[PBE] alpha-cristobalite-like carbon dioxide, uniaxially strained by +1.5% along [001]: direction-averaged hole mass m_h (harmonic mean) = 1.504 m0
[PBE+D3] NaZnP [P4/nmm], +1.5% uniaxial strain along [001]: atomic volume = 18 Å3/atom
[PBEsol] CaGe2 (calcium digermanide) [P6/mmm, hexagonal]: ρ = 4.505 g/cm3, average nearest-neighbor distance = 2.771 Å, a-axis lattice constant = 4.376 Å, unit-cell edge length c = 4.120 Å, minimum pair distance r_min around Ca sites = 3.260 Å
[PBE] ordered W0.5Mo0.5O2, sheet: average nearest-neighbor distance = 2.034 Å, distance between the outermost atomic planes = 2.462 Å, a-axis lattice constant = 2.829 Å, cell length b = 4.901 Å, avg. NN distance at the O site (3 neighbors) = 2.045 Å